## bare (110)-oriented tungsten surface, surface W atom (bonded to 10 W, and to 3 C of the adsorbate; 0.1 Å above the adsorbate-free surface's top heavy atom) beside reacted PhSH (split into C6H5S (on W) and H (on W)), surface coverage 0.88 nm⁻²
r2SCAN on r2SCAN+rVV10 geometries results
remark: other products may be lower
Bader charge of W (ground state): 0.32 e
Bader charge of W (with the core hole, counting its charge): -0.28 e